Calculations on a Si substitutional on Hf neighboring a Si substitutional on Hf in monoclinic HfO2 (charge +1, spin 1/2, about C1 symmetry, nucleus: Si with 4 O at 1.65 to 1.71 Å, part of the defect, 3.2 Å from the atom with the most spin) with r2SCAN on HSE06 geometries yield a net spin on the atom (in its Voronoi cell) of 0.000 electrons.

Calculations on W on Hf's site next to Y on Zr's site in HfZrO4 [Pc] (polar orthorhombic phase, Hf and Zr in alternate (001) planes, charge -1, spin 1, about C1 symmetry, nucleus: Y with 8 O at 2.18 to 3.06 Å, part of the defect, 3.74 Å from the atom with the most spin) with HSE06 yield a net spin on the atom (in its Voronoi cell) of 0.004 electrons, a net p spin on the atom (in its PAW sphere) of 0.001 electrons and a net d spin on the atom (in its PAW sphere) of 0.004 electrons.